Simulation summary

| Formula | Symmetry | Case | Method | Remark | Result |
|---|---|---|---|---|---|
| ZnEt2 adsorbed on bare TiN(100) | - | adsorbed as the whole molecule, 0.56 per square nanometre | r²SCAN+rVV10 | - | adsorbate charge state from Bader charge analysis (net charge, electron gain negative) -0.18 e; adsorbate-induced work function change 0.19 eV |
| freestanding anatase (I41/amd) TiO₂ (101) slab with 4 cation layers | - | 2 by 1 cell, each surface having taken up 4 HF for every 39 Å² | r²SCAN+rVV10 | not checked against measurements; some molecules are loosely bound and turn easily; sensitive to the arrangement of H | average bond length d_avg in cation layer 1 counted from the side where the vacuum level is higher 1.929 Å; average bond length d_avg in cation layer 2 counted from the side where the vacuum level is higher 1.945 Å; average bond length d_avg in cation layer 3 counted from the side where the vacuum level is higher 1.945 Å; average bond length d_avg in cation layer 4 counted from the side where the vacuum level is higher 1.932 Å |
| gas-phase negative ion formation via e⁻ + SiHCl → SiCl⁻ + H | - | - | PBE0-D3(BJ)//ωB97X-D3(BJ) | not checked against measurements | thermodynamic threshold energy at 0 K 1.64 eV |
| hydroxylated α-cristobalite SiO₂(101) (single silanols, 4.9 OH/nm²) | - | band of the bend of OH bonded to Si (mixed with the Si-O stretch of OH bonded to Si; motion of the slab's own bonds; 4 modes per cell) at the reacting site before the step O-H* + SiMe2(NMe2)2 → O-SiMe2(NMe2)* + HNMe2, 1.6 nm² surface cell | rev-vdW-DF2 | such values missed their lab check in r2SCAN+rVV10 | intensity-weighted centroid of the harmonic frequencies 954 cm-1 |
| RuBr(CO)₃⁻ formation through loss of neutral CO in DEA to gaseous RuBr(CO)₄ | - | - | B2GP-PLYP-D3(BJ)//ωB97X-D3(BJ) | not checked against measurements | thermodynamic threshold energy at 0 K -2.03 eV |
| clean α-Al₂O₃(0001) surface | - | ordered monolayer of the phosphonic acid C12H27O3P (R-PO(OH)2 → RPO3H* + H*, R = dodecyl, H* on a surface anion), molecular coverage 3.41 nm⁻², 2 per periodic cell | rev-vdW-DF2 | this kind of calculation missed its lab check; such changes were mostly too negative; protons moved, so the layer isn't quite the equation's product; includes a rearrangement of the surface | Φ_coated − Φ_uncoated (step in E_vac at zero band bending) -0.63 eV |
| gaseous ReBr5⁺ | - | doublet, cation of: rhenium pentabromide | r²SCAN-D4//ωB97X-D3(BJ) | - | electronic energy difference E(quartet) − E(doublet) 0.49 eV |
| gas-phase dissociative electron attachment e⁻ + tBuSH → CH3C(CH2)(CH3)SH⁻ (as loosely held pieces) + H | - | parent molecule: tert-butanethiol | ωB97M-V//ωB97X-D3(BJ) | not checked against measurements | thermodynamic threshold energy at 0 K 2.00 eV |
| amorphous MoO3 with 4.1 OH per nm² (a model of molybdenum's native oxide) | - | reaction O-H* + HfI4 → O-HfI3* + HI, 1.46 nm² cell, gas at 10 Pa | transition-state theory on HSE06-D3(BJ)//r²SCAN+rVV10 | not checked against measurements; a structure isn't fully relaxed; one patch of a glass that a learned potential made | Arrhenius activation energy for desorption of the gaseous product at 250 °C 0.59 eV; log10 k in s⁻¹ for the product desorption step at 250 °C 9.5 |
| AlF₅(H₂O)²⁻ ion in water solution | - | singlet with an octahedral ligand arrangement | B3LYP-D4/C-PCM with no outer waters | - | min. bond length (Al-F) 1.794 Å; max. Al-F bond distance 1.819 Å; Al–OH₂ distance 2.186 Å |
| bare Ru(0001) | - | (cyclopentadienyl)tris(dimethylamido)hafnium adsorbed on a full inhibitor layer of N,N-dimethylaniline (bound by PhNMe2 → C8H10N* + ½ H2; 1.9 per nm²), 1.57 nm² cell, gas at 10 Pa | transition-state theory on optB88-vdW//r²SCAN+rVV10 | not checked against measurements; with estimated vibrations | log₁₀ of the equilibrium fractional surface coverage of the undissociated molecule at 250 °C, reactions excluded -7.0 |
| clean W(110) | - | ordered monolayer of the thiol C12H23F3S (R-SH → RS* + ½ H2, R = 12,12,12-trifluorododecyl), molecular coverage 4.04 nm⁻², 2 per periodic cell | r²SCAN+rVV10 on rev-vdW-DF2 geometries | this kind of calculation missed its lab check; such changes were mostly too negative | work-function modification Δϕ due to the coating -1.10 eV |
| platinum | Fm3̄m | (Cu_Pt + V_Pt) complex, in the lowest-energy configuration along its migration path | RPBE | a rival form or path lies close; the same calculation in PBEsol missed its lab check | trace of the relaxation volume tensor -10.0 Å³ |
| amorphous HfO₂ with 6.7 OH/nm² | - | MoCl5 adsorbed, cell footprint 1.19 nm², gas pressure set to 10 Pa | transition-state theory on ωB97M-V//r²SCAN+rVV10 | not checked against measurements; includes a rearrangement of the surface; one patch of a glass that a learned potential made | log₁₀ of the equilibrium fractional surface coverage of the undissociated molecule at 250 °C, reactions excluded 0.0 |
| amorphous In-Zn mixed oxide with a molar In-to-Zn ratio of 2:1 | - | O atom (bonded to 2 In and 2 Zn; 3.97 Å from the defect) at interstitial H (charge -1; as H on metal; nearest metals Zn at 1.6 Å, In at 2.1 Å, In at 3.1 Å, In at 3.6 Å and Zn at 3.6 Å) | HSE06 on r²SCAN geometries | such values missed their lab check; a learned potential made the glass; usually not the lowest form at this charge | ¹⁷O quadrupolar coupling constant C_Q 2.86 MHz |
| clean Co(0001) | - | ordered monolayer of the carboxylic acid C3H6O2 (R-COOH → RCOO* + ½ H2, R = ethyl), molecular coverage 3.81 nm⁻², 1 per periodic cell | r²SCAN+rVV10 on rev-vdW-DF2 geometries | not checked against measurements; uncertain by about 0.2 μB | change in spin moment of the ferromagnetic slab upon adsorption 0.4 μB per molecule |